First-principles data

Within ωB97M-V/C-PCM//B3LYP-D4, Si–N bond cleavage in Si(NHSiH3)(NH2)2-NHSiH3 (a silicon nitride cluster model) by HF2⁻ with NH4⁺ in aqueous solution (3 further explicit waters, etchant at 1 mol/L, its parts already together, associative path) (remark: this method missed its lab check; probably overstates the barrier, as another protonated group would leave first; ωB97M-V's Si-N barriers are far below those from measured etch rates) is found to have a Gibbs energy barrier at 25 °C (largest rise from the reactants or any minimum reached first) of 44.7 kJ/mol and a log10 of the Eyring rate per bond in s⁻¹ (25 °C, 1 mol/L of preassociated etchant) of 5.0. the aqueous cleavage of the Ge-Ge bond of Ge(OGeH3)3-GeH3 (a cluster model of germanium under its native oxide) by F⁻ (3 further explicit waters, etchant at 1 mol/L, associative path) was studied in ωB97M-V/SMD//B3LYP-D4 (remark: this method missed its lab check; rough, as its top isn't a saddle; ωB97M-V's barriers for Ge and SiGe are far above those from measured etch rates), where its Gibbs energy barrier at 25 °C (largest rise from the reactants or any minimum reached first) equals 130.4 kJ/mol, its log10 of the Eyring rate per bond in s⁻¹ (25 °C, 1 mol/L of etchant) equals -10.0 and its log10 of the second-order Eyring rate constant per bond in L mol⁻¹ s⁻¹ (25 °C, dilute limit) equals -10.0. H3PO4-assisted hydrolysis of the Si–O bond in Si(OH)3-OHf(OH)3 (hafnium silicate cluster model) in aqueous solution (3 further explicit waters, etchant at 1 mol/L, an alternative to the lowest path found, associative path) was studied in ωB97M-V/SMD//B3LYP-D4 (remark: this method missed its lab check; the metal has fewer neighbors than in many solids, so may react far more easily than its film; the metal may hold too few waters; forms with a further bridge, which can be much lower, were left out), where its Gibbs energy barrier at 25 °C (largest rise from the reactants or any minimum reached first) equals 86.6 kJ/mol. the aqueous cleavage of the Si-Si bond of SiF3-Si(SiH3)2GeH3 (a cluster model of SiGe) by HF2⁻ (3 further explicit waters, etchant at 1 mol/L, associative path) was studied in PBE0-D3(BJ)/SMD//B3LYP-D4 (remark: this method missed its lab check), where its Gibbs energy barrier at 25 °C (largest rise from the reactants or any minimum reached first) equals 34.5 kJ/mol and its log10 of the Eyring rate per bond in s⁻¹ (25 °C, 1 mol/L of etchant) equals 6.7. Within DLPNO-CCSD(T)/CBS//B3LYP-D4 plus ωB97M-V/SMD solvation, Si-N bond breaking by H2O (aqueous, Si3N4 cluster model SiF3-NHSiH3) (1 further explicit water, in pure water, associative path) (remark: this method missed its lab check; ωB97M-V's Si-N barriers are far below those from measured etch rates) is found to have a Gibbs energy barrier at 25 °C (largest rise from the reactants or any minimum reached first) of 69.8 kJ/mol and a log10 of the Eyring rate per bond in s⁻¹ (25 °C, in pure water) of 0.6. Within LC-ωPBE-D3(BJ)/SMD//B3LYP-D4, the aqueous oxidation of the Ge-Si bond of GeH(SiH3)(OH)-SiH3 (a cluster model of SiGe) by H2SO5 (3 further explicit waters, etchant at 1 mol/L, its parts already together, an alternative to the lowest path found, multistep oxidation) (remark: this method missed its lab check; ωB97M-V's barriers for Ge and SiGe are far above those from measured etch rates) is found to have a Gibbs energy barrier at 25 °C (largest rise from the reactants or any minimum reached first) of 98.7 kJ/mol. Si-Si bond cleavage in Si(SiH3)2F-SiH3 (a cluster model of silicon) by NH2O⁻ in aqueous solution (3 further explicit waters, etchant at 1 mol/L, an alternative to the lowest path found, associative path) was studied in ωB97M-V/SMD//B3LYP-D4 (remark: this method missed its lab check; rough, as a constrained structure stands in for a saddle), where its Gibbs energy barrier at 25 °C (largest rise from the reactants or any minimum reached first) equals 76.9 kJ/mol. Within PBE0-D3(BJ)/SMD//B3LYP-D4, the aqueous GaCl2(H2O)-NHGa(OH)2(H2O) + OH⁻ reaction (Ga–N cleavage, GaN cluster model) (3 further explicit waters, etchant at 1 mol/L, hydrolysis) (remark: this method missed its lab check; the metal has fewer neighbors than in many solids, so may react far more easily than its film; the metal may hold too few waters; ωB97M-V's barriers on metals are below measured ones; forms with a further bridge, which can be much lower, were left out) is found to have a Gibbs energy barrier at 25 °C (largest rise from the reactants or any minimum reached first) of 63.5 kJ/mol and a log10 of the Eyring rate per bond in s⁻¹ (25 °C, 1 mol/L of etchant) of 1.7.